With r2SCAN meta-GGA, we obtain for Ba2ZnGe2O7 (#113) (remark: signs depend on the cell's orientation) a piezoelectric strain coefficient (d14) of 4.0 pC/N and a piezoelectric strain coefficient (d36) of -0.9 pC/N.

With r2SCAN meta-GGA, we obtain for Nb3Sb(PO4)6 (#146) (remark: signs depend on the cell's orientation) a Pockels coefficient (r33) of -3.73 pm/V, a Pockels coefficient (r22) of 1.66 pm/V, a Pockels coefficient (r41) of -1.04 pm/V, a Pockels coefficient (r11) of 0.35 pm/V, a Pockels coefficient (r13) of -0.27 pm/V and a Pockels coefficient (r51) of 0.05 pm/V.

Calculations on Zn2TaN3 (#36) with r2SCAN meta-GGA yield a strongest infrared line of 699 cm-1, a strongest infrared line's intensity of 1501 km/mol, a total infrared intensity of 6298 km/mol and a highest polar longitudinal frequency of 847 cm-1.

With r2SCAN meta-GGA, we obtain for Ag2GaBS4 (I-4) an electronic permittivity of 6.66, an ionic permittivity of 2.71, a refractive index of 2.58, a birefringence of 0.083, a reflectance below the gap of 0.195 and an electronic polarisability of 23.4 Å³ per formula unit.

Calculations on Hf3Ge2 (P4/mbm) with r2SCAN meta-GGA yield an electron phonon coupling lambda of 0.48, a three lowest branches share of lambda of 25 %, a superconducting temperature of 0.82 K, a superconducting temperature anisotropic of 0.98 K, a superconducting temperature by McMillan's formula of 0.95 K and a superconducting temperature by Allen and Dynes formula of 0.97 K.

With r2SCAN meta-GGA, we obtain for KNaThF6 (#147) a nearest neighbours (Na–F) of 2.26 Å, a nearest neighbours (Th–F) of 2.28 Å and a nearest neighbours (K–F) of 2.67 Å.

With HSE06 hybrid DFT, we obtain for ZnS (#156) an electronic permittivity of 5.13, a refractive index of 2.27, a birefringence of 0.006, a reflectance below the gap of 0.150 and an electronic polarisability of 5.41 Å³ per formula unit. As measured, ZnS (phase not stated) has an electronic permittivity of 5 and a refractive index of 2.4 (Ag-activated). As measured, ZnS (wurtzite, P63mc) has a size of the birefringence of 0.004 (single crystal, at 1400 nm).

Calculations on SrWON2 (#29) with r2SCAN meta-GGA yield an electronic permittivity of 7.63, an ionic permittivity of 30.5, a refractive index of 2.76, a birefringence of 0.363, a reflectance below the gap of 0.219 and an electronic polarisability of 10.7 Å³ per formula unit.